2-atom Pt cluster on H-passivated Si(111) with one H per surface Si atom, putative global minimum, including any reaction with the surface | r2SCAN+rVV10 (remark: it reacts with the surface, and a lower structure may well be missing) | nearest-neighbour distance to surface H 1.81 Å